Calculated properties

Lu<sub>2</sub>Hf<sub>2</sub>O<sub>7</sub> (C2/m, #12) was studied in r2SCAN, where its density ρ equals 10.06 g/cm3, its energy above the convex hull of competing phases equals 67 meV atom⁻¹ and its atomisation energy per atom equals 7.53 eV/atom. In experiments on Lu2Hf2O7 (disordered fluorite, Fm-3m), the density is 9.4 g/cm³ (approximate value).

Within r2SCAN+rVV10, Al<sub>3</sub>RhO<sub>6</sub> (R-3, #148) (no spin) is found to have a density ρ of 5.17 g/cm3 and an atomisation energy per atom of 6.13 eV/atom.

Within r2SCAN, NaSi<sub>2</sub>BO<sub>6</sub> (C2, #5) is found to have a density ρ of 3.55 g/cm3, an energy above the convex hull of competing phases of 158 meV atom⁻¹ and an atomisation energy per atom of 6.02 eV/atom.

Within r2SCAN+U+rVV10, Li13Cr5O18 (P-1) is found to have a density ρ of 3.60 g/cm3 and an energy above the convex hull of competing phases of 38 meV atom⁻¹.

Within PBE, BaTeS<sub>3</sub> (Pnma, #62) is found to have a density ρ of 4.11 g/cm3, an energy above the convex hull of competing phases of -37 meV atom⁻¹ and an atomisation energy per atom of 3.61 eV/atom.

Within r2SCAN+U, RbFe<sub>2</sub>F<sub>7</sub> (Ima2, #46) is found to have a density ρ of 3.76 g/cm3 and an energy above the convex hull of competing phases of 3 meV atom⁻¹.

NaZnN (F-43m, #216) was studied in PBEsol, where its density ρ equals 4.66 g/cm3 and its DOS(E<sub>F</sub>) equals 0.00 per eV per atom.

Within r2SCAN+D4, Si<sub>2</sub>H<sub>5</sub>O(OH) (P2<sub>1</sub>, #4) is found to have a density ρ of 1.39 g/cm3 and an energy above the convex hull of competing phases of 125 meV atom⁻¹.

Within r2SCAN+U, V<sub>7</sub>O<sub>8</sub> (I-42m, #121) is found to have a density ρ of 5.23 g/cm3, an energy above the convex hull of competing phases of 20 meV atom⁻¹ and a DOS(E<sub>F</sub>) of 0.40 per eV per atom.

Within PBE, LiFeS2 (I-42d) is found to have a density ρ of 2.69 g/cm3, an energy above the convex hull of competing phases of 82 meV atom⁻¹ and an atomisation energy per atom of 3.92 eV/atom.

U<sub>2</sub>O<sub>2</sub>Cl<sub>5</sub> (Cmmm, #65) was studied in r2SCAN+rVV10, where its density ρ equals 4.75 g/cm3, its energy above the convex hull of competing phases equals 18 meV atom⁻¹, its atomisation energy per atom equals 5.28 eV/atom and its DOS(E<sub>F</sub>) equals 0.67 per eV per atom.

ThNi (Pnma, #62) was studied in r2SCAN, where its density ρ equals 11.02 g/cm3, its energy above the convex hull of competing phases equals 72 meV atom⁻¹, its atomisation energy per atom equals 5.62 eV/atom and its DOS(E<sub>F</sub>) equals 0.71 per eV per atom.